formula; space group; system; method; result
wurtzite AlN; P63mc; C on N's site next to Hf on Al's site, charge -1, spin 1/2, about Cs symmetry, nucleus: Al with 1 C at 1.90 Å and 3 N at 1.90 to 1.91 Å, 3.22 Å from the atom with the most spin; r2SCAN on HSE06 geometries; "²⁷Al nuclear quadrupole coupling constant (NQCC) -7.05 MHz; N↑ − N↓ in the atom's Voronoi cell 0.007 electrons"
sapphire (aluminum(III) oxide); -; zirconium-zirconium pair (Zr(Al)–Zr(Al)), charge +1, spin 1/2, about D3 symmetry, nucleus: Al with 6 O at 1.84 to 1.97 Å, 3.27 Å from the atom with the most spin, mean of 6 alike; DFT-HSE06; "²⁷Al nuclear quadrupole coupling constant (NQCC) 2.40 MHz; quadrupolar asymmetry parameter η_Q 0.38; N↑ − N↓ in the atom's Voronoi cell 0.000 electrons"